Computed values

DFT-LDA run on Nb2Mo3 [R-3m] finished: calculated VBM–CBM gap = 0.00 eV